[r2SCAN] manganese gallium oxide (space group I-4), Sn substituting for Ga (site 2 of 2), 1 in 10: lattice constant a = 4.713 Å, lattice constant c = 8.694 Å, mean distance from the doped site to its 4 nearest neighbours = 2.021 Å, change in volume per atom = 2.262 %
[PBEsol+SOC] yttrium oxyorthogermanate (space group C2/c), Co substituting for Ge, 1 in 4: net spin moment of the cell = 4.99 μB, largest spin moment on one atom = 2.989 μB, largest orbital moment on one atom, in size = 0.038 μB
[PBEsol] Br5K2Li3 (space group C2/m): mean electron mass = 0.35 electron masses
[r2SCAN] (11-20)-oriented AsIrZr surface (space group P-6m2), 4.3 Å film: work function = 4.45 eV
[r²SCAN+D3(BJ)] Al5GaIn2S4Te4 (space group Cm) (remark: doubtful: the gap is so narrow that the bands may be inverted): hole mass (harmonic mean over directions) = 0.306 m_e
[PBEsol] CuGaMn4Se8 (space group I-4m2), Ni substituting for Mn, 1 in 8 (remark: doubtful): lattice constant a = 7.279 Å, lattice constant c = 10.34 Å, mean distance from the doped site to its 6 nearest neighbours = 2.444 Å, change in volume per atom = -1.652 %
[HSE06] CsKPdH2 (space group I4mm), neutral K-on-Cs antisite, 25-atom cell: mean outward shift of the defect site's first shell of neighbours = -0.194 Å, largest shift of a host atom = 0.226 Å
[HISS+SOC] CaZnSbH (space group R-3m), (11-20) surface, 10.8 Å film: calculated band gap = 1.60 eV
[PBEsol] rock-salt tin monotelluride, Bi substituting for Te, 1 in 16: calculated gap between filled and empty levels = 0.000 eV
[HSE06] AgPd3S4 (space group P42/m), N substituting for S, 1 in 16: calculated gap between filled and empty levels = 0.000 eV
[PBEsol] (110)-oriented MoW5 surface (space group C2/m), 6.0 Å film: density of states within about 0.2 eV of the Fermi level = 1.100 states/eV per atom
[PBEsol+DMFT] CoFe2Pt3 (space group P4/mmm): largest lasting moment of a d shell in the paramagnet = 2.545 μB, largest instantaneous moment of a d shell = 2.796 μB
[PBEsol] (110)-oriented protactinium(IV) chloride surface (space group I41/amd), 11.7 Å film (remark: doubtful): work function = 5.01 eV
[N12] Fe3Co2Ni5 (space group P3m1), Zn substituting for Co (next to 6 Co and 6 Ni), 12.5% Zn: density of states within about 0.4 eV of the Fermi level = 1.351 states/eV per atom, spin polarisation near the Fermi level = -33.74 %, net spin moment of the cell = 49.27 μB, largest spin moment on one atom = 2.361 μB
[BEEF-vdW] Cs4CrTe4 (space group I-42m), (110) surface, 10.6 Å film: net moment = 0.22 μB per atom
[r2SCAN] CoF8Mg3 (space group C2/m): calculated band gap = 1.94 eV